With PBEsol ΔSCF on r2SCAN geometries, we obtain for Na replacing Zn complexed with Cl replacing S (Na_{Zn}–Cl_{S}) in zinc-blende ZnS (space group F-43m) (charge 0, atom: Cl with 3 Zn at 2.50 Å and 1 Na at 2.55 Å, part of the defect) (remark: such values missed their lab check, which had only other elements) a Cl 2p core-level binding energy shift relative to substitutional Cl on the S site in charge state +1 of -0.38 eV.